Simulation summary

BLYP run on trigonal Sn3Ge12C (space group No. 156) finished: average volume per atom = 27 Å3/atom
DFT-PBEsol run on orthorhombic LaLu2O4 (space group No. 63) finished: DOS within ~0.4 eV of EF = 0.237 states/eV per atom, GH = 80.05 GPa, Young's modulus E in the Hill approximation = 205.4 GPa, Poisson's ratio from the Hill-averaged bulk and shear moduli = 0.283, polycrystalline longitudinal sound velocity = 5.277 km s⁻¹, isotropic aggregate VS = 2.903 km s⁻¹
MN12-SX run on monoclinic Pb2Zr3O8 (space group No. 12) (remark: doubtful: the k-points may have missed a band edge, or a crossing of bands) finished: calculated energy band gap = 4.5 eV
DFT (r2SCAN) run on rhombohedral Y3Ag2Al7 (space group No. 166) finished: average volume per atom = 19 Å3/atom
DFT-PBEsol run on Ca2CoPO6 (space group Fm-3m) finished: lowest Γ-point phonon frequency excluding acoustic modes (imaginary reported as negative) = -176.4 cm^-1
hybrid DFT (HSE06) run on orthorhombic Ba2SrCdTe4 (space group No. 74), Imma chemical order, 46% hetero-pairs finished: calculated energy band gap = 1.6 eV
hybrid DFT (HSE06) run on orthorhombic Co6HfTaTiSi6 (space group No. 42) finished: DOS within ~0.4 eV of EF = 0.308 states/eV per atom
DFT-PBEsol run on trigonal Sr3MnBi2O9 (space group No. 164) finished: average volume per atom = 14 Å3/atom
WC run on tetragonal PrMo2Si2C (space group No. 123), (001)-plane biaxial strain: -2.25% finished: DOS within ~0.2 eV of EF = 0.547 states/eV per atom
MACE-MPA-0 (machine-learned potential) run on orthorhombic Sr9Cd4Bi9 (space group No. 55), (010)-plane biaxial strain: -1% finished: energy difference ΔE with respect to the unstrained lattice = 1.210 meV/atom, mean in-plane stress σ∥ (positive = tensile) = -0.559 GPa
DFT-PBEsol run on FeNi5As (space group P4/mmm), at 7.5 GPa finished: average volume per atom = 11 Å3/atom
DFT-PBEsol run on tetragonal Sc2TeSe (space group No. 123) finished: compression modulus = 79 GPa
DFT (r2SCAN) run on CuCo (space group Pmma) finished: DOS within ~0.2 eV of EF = 0.572 states/eV per atom, Fermi velocity averaged over the Fermi surface = 4.019 10⁵ m/s, spin polarization near the Fermi level = -48.20 %, maximum local spin moment = 1.966 μ_B
HSE06@PBE run on monoclinic In2Ga2GeO8 (space group No. 12), (001)-plane biaxial strain: -3% finished: calculated energy band gap = 3.5 eV
PET-OMat-S (machine-learned potential) run on YZn2Ga6 (space group P6/mmm) finished: heat of formation = -0.1 eV/atom
SCAN run on tetragonal Y2BiO2 (space group No. 139), +1.2% [100] uniaxial strain finished: calculated energy band gap = 0.0 eV; vs measured: unstrained Y2BiO2 (I4/mmm): band gap 0 eV (a metal, no gap)